DFT results

- Pt₅Cu [P6̄2m]: HSE cell volume per atom 14.8 A^3/atom
- TiGaBr₆ [R3̄]: r2SCAN+D3(BJ) cell volume per atom 26.2 A^3/atom